First-principles data

[PBEsol+U] AgGdMg2 in I4/mmm, #139, at 4.5 GPa: net magnetic moment μ = 0.0 Bohr magnetons per atom
[vdW-DF2] VMgO3 in Cmcm, #63, +2.4% biaxial strain in the (100) plane: net magnetic moment μ = 0.2 Bohr magnetons per atom